DFT results

Task: estimate the phonons at Γ and the response to a field (r2SCAN) result for HgCdIn4Se8 (space group F-43m) (temperature: 600, bands: hse06, carriers: holes, doping: 19).
Answer: AMSET input static dielectric constant ε0 18.1 and effective polar optical phonon energy 21 meV

Q: What does phonons at Γ and the response to a field (r2SCAN) give for Ba2GeP4 (space group I-42d) (temperature: 600, bands: hse06, carriers: electrons, doping: 19)?
A: The AMSET input static dielectric constant ε0 is 17.2 and the effective polar optical phonon energy is 20 meV.

Task: estimate the phonons at Γ and the response to a field (r2SCAN) result for BeGeN2 (space group P41212).
Answer: AMSET input static dielectric constant ε0 9.1 and effective polar optical phonon energy 99 meV

Task: estimate the phonons at Γ and the response to a field (r2SCAN+rVV10) result for Sb2Te3 (space group P-3m1) (temperature: 600, bands: hse06, carriers: holes, doping: 19).
Answer: AMSET input static dielectric constant ε0 97.1 and effective polar optical phonon energy 18 meV

Q: What does phonons at Γ and the response to a field (r2SCAN+U) give for Cd2NiO4 (space group P4122) (temperature: 600, bands: hse06, carriers: holes, doping: 19)?
A: The AMSET input static dielectric constant ε0 is 16.4 and the effective polar optical phonon energy is 35 meV.

Task: estimate the phonons at Γ and the response to a field (r2SCAN+rVV10) result for GaTe (space group P-3m1) (temperature: 600, bands: hse06, carriers: holes, doping: 19).
Answer: AMSET input static dielectric constant ε0 10.7 and effective polar optical phonon energy 25 meV

Q: What does phonons at Γ and the response to a field (r2SCAN) give for Sc3InS6 (space group R3)?
A: The AMSET input static dielectric constant ε0 is 20.8 and the effective polar optical phonon energy is 43 meV.

Task: estimate the phonons at Γ and the response to a field (r2SCAN) result for Ga3SiAs3 (space group R3) (temperature: 300, bands: hse06, carriers: electrons, doping: 18).
Answer: AMSET input static dielectric constant ε0 13.7 and effective polar optical phonon energy 34 meV